| formula | space group | case | functional | result |
|---|---|---|---|---|
| PtHfS2Se2 | Imm2, No. 44 | (110)-oriented surface, 10.6 Å slab | RPBE | calculated smallest direct gap 0.362 eV |
| MoWTaP3 | Amm2, No. 38 | - | PET-OMat-S (machine-learned potential) | lowest optical phonon at the zone centre (negative if imaginary) 81.96 cm⁻¹ |